Simulation summary

[r2SCAN+rVV10] a-Al2O3 with a surface OH coverage of 7.2 per nm², reaction [C8H17S]* + MoCl5 → Cl* + [C8H17S]MoCl4 at a full inhibitor layer of 1-octanethiol (bound by OctSH + OH* → C8H17S* + H2O; 4.5 per nm²), slab cell with a surface area of 1.11 nm² (remark: not checked against measurements; one patch of a glass that a learned potential made; the slab has a lower form): final-state energy with products adsorbed, relative to reactants at infinite separation = -1.14 eV
[binary-encounter-Bethe (BEB) theory on Hartree-Fock orbitals with an ωB97M-V threshold] gaseous CoCl2(AsH3), name: (arsine)dichlorocobalt (remark: not checked against measurements; Hartree-Fock's electronic state may differ from DFT's): total EI cross section (10 eV) = 0.0274 Å², total EI cross section (12 eV) = 0.292 Å², total EI cross section (15 eV) = 2.01 Å², total EI cross section (20 eV) = 5.36 Å², total EI cross section (30 eV) = 9.71 Å², total EI cross section (50 eV) = 13.2 Å²
[PBE0-D3(BJ) on r2SCAN+rVV10 geometries] amorphous SiO2 with one OH group to six Si (modelled as Si36O75H6), reaction Si-O + H2 → Si-H + H-O of one molecule with one Si-O bond, at one 1.63 Å bond picked for a low product, with the attacked Si bonded to 4 O, and the leaving O to 2 Si at an angle of 125° to the bond (remark: barely checked against measurements; the glass is a bond-switching model; probably about 0.2 eV too low, to judge by coupled cluster on molecules): relative TS energy ΔE_TS (w.r.t. the gas-phase reactant and guest-free glass) = 2.46 eV, barrier height from the molecule's lowest-energy configuration adjacent to the bond = 2.27 eV
[PBE0-D3(BJ)//ωB97X-D3(BJ)] SO2⁻ formation by electron attachment to gas-phase SO2F with loss of a neutral fluorine atom (remark: not checked against measurements): reaction threshold energy from thermochemistry at 0 K = 0.69 eV
[RPBE on rescaled r2SCAN geometries] niobium arsenide (NbAs) (I4_1md), freestanding 0.68 nm (112) film, 6 atomic planes, top and bottom surfaces differ, upper one terminated by Nb (remark: functionals differ widely on its moments): electronic density of states at the Fermi energy, N(E_F) = 0.432 states/(eV atom)
[transition-state theory on optB88-vdW//r2SCAN+rVV10] a-SiO2 with a surface OH coverage of 4.1 per nm², reaction O-H* + AlMe3 → O-AlMe2* + CH4 (AlMe3 = trimethylaluminium) at a full inhibitor layer of acetic acid (bound by AcOH + OH* → C2H3O2* + H2O; 3.4 per nm²), less one molecule per cell,, surface cell area 1.45 nm², p = 10 Pa (remark: not checked against measurements; one patch of a glass that a learned potential made; the slab has a lower form; with estimated vibrations): common logarithm of the net per-site reaction rate in s⁻¹ at 150 °C, competition from other reactions ignored = 4.4, common logarithm of the net per-site reaction rate in s⁻¹ at 250 °C, competition from other reactions ignored = 3.7, common logarithm of the net per-site reaction rate in s⁻¹ at 350 °C, competition from other reactions ignored = 3.0
[optB88-vdW//rev-vdW-DF2] the reaction MoI* → Mo* + I* on Si-terminated Mo3Si(110) (remark: the same calculation in rev-vdW-DF2 missed its lab check): E_a from the adsorbed reactant = 0.91 eV
[B2GP-PLYP-D3(BJ)//ωB97X-D3(BJ)] the gas-phase dissociative ionization e⁻ + Mo(tBu)F5 → MoF5 + tBu⁺ + 2 e⁻ (remark: not checked against measurements): reaction threshold energy from thermochemistry at 0 K = 7.79 eV
[PBE0-D3(BJ)] gas-phase reaction Ni(Me-amd)2 + H2O → Ni(OH)(Me-amd) + HMe-amd, Me-amd: N,N'-dimethylacetamidinato (remark: not checked against measurements): enthalpy change of the reaction at 298 K = 62.4 kJ/mol, molar reaction entropy Δ_rS_m at 298 K and 1 bar = 63 J/(mol K)
[r2SCAN-D4//ωB97X-D3(BJ)] the gas-phase dissociative ionization e⁻ + C2H3F → CH2=CF⁺ + H + 2 e⁻, parent molecule: fluoroethylene: reaction threshold energy from thermochemistry at 0 K = 13.41 eV
[r2SCAN-D4//ωB97X-D3(BJ)] the gas-phase dissociation EtCOOH → C2H5 + HOCO, parent molecule: propionic acid (remark: not checked against measurements): BDE(0 K) = 3.69 eV
[r2SCAN meta-GGA] beta-SiC, W substituting for Si, charge-state-specific ground-state geometry (remark: not checked against measurements): (0/+) charge transition level above the VBM = 1.36 eV, pressure coefficient of the energy separation from the VBM up to the (+1/0) level = 8 meV/GPa, pressure coefficient of E_C − ε(+1/0) = -11 meV/GPa [experimental value: SiC (4H, P63mc): defect level below the conduction band = 1.45 eV (for W, deep donor (+/0), approximate optical photoionization threshold, photo-induced absorption threshold)]
[scalar-relativistic LDA] isolated system of one neutral rhenium atom and one neutral gold atom, lowest state identified, spin-unrestricted SCF (remark: unlike r2SCAN's): number of unpaired electrons (n_α − n_β) at r = 1 Å = 2, number of unpaired electrons (n_α − n_β) at r = 1.1 Å = 2, number of unpaired electrons (n_α − n_β) at r = 1.4 Å = 0.00, number of unpaired electrons (n_α − n_β) at r = 1.5 Å = 0.00, number of unpaired electrons (n_α − n_β) at r = 1.6 Å = 2, number of unpaired electrons (n_α − n_β) at r = 2 Å = 4
[ωB97M(2)//PBE0-D3(BJ)] gas-phase reaction GaMe3(NCMe) → GaMe3 + MeCN, NCMe: acetonitrile (remark: this method missed its lab check): BDE_298 = 43.0 kJ/mol
[ωB97M-V/SMD//B3LYP-D4 with no outer waters] aqueous half-reaction [MoOF4(OH)]⁻ + H⁺ + e⁻ ⇌ [MoOF4(H2O)]⁻ (remark: this method missed its lab check; the method's mean absolute error on like measurements is 0.49 V): standard half-cell reduction potential versus SHE = 0.99 V
[scalar-relativistic r2SCAN] isolated system of one neutral gallium atom and one neutral gold atom, lowest electronic state found, classical scattering, repulsive part of the potential, Au projectile on a stationary Ga target, lab-frame energy (remark: not checked against measurements): −(1/N)(dE/dx)_n at E = 382 eV = 695 eV Å², −(1/N)(dE/dx)_n at E = 1147 eV = 1360 eV Å², −(1/N)(dE/dx)_n at E = 3825 eV = 2540 eV Å², −(1/N)(dE/dx)_n at E = 11475 eV = 4270 eV Å²